First-principles data

* interstitial H atom in the vicinity of the a-HfO₂/a-InGa₃Zn₂O₈ interface, 0.2 Å into the amorphous InGa3Zn2O8 from interface 1, bonded to 1 O at charge +1, bonded to 1 Hf + 1 Zn at charge -1: HISS (remark: one site in one model; shallow levels aren't counted) stable charge across the gap of amorphous InGa3Zn2O8 1 e
* interstitial H atom in the vicinity of the a-Al₂O₃/a-InGa₃Zn₂O₈ interface, 1.5 Å into the amorphous InGa3Zn2O8 from interface 2, bonded to 1 O at charge +1, bonded to 1 Al + 1 Zn at charge -1: r²SCAN (remark: one site in one model; shallow levels aren't counted) stable charge across the gap of amorphous InGa3Zn2O8 1 e